Computed values

BaGa<sub>2</sub>IrPt(1 0 0) surface [P4/nmm, tetragonal], 4.4 Å film; HSE06 hybrid DFT (remark: doubtful); work function: 3.1 eV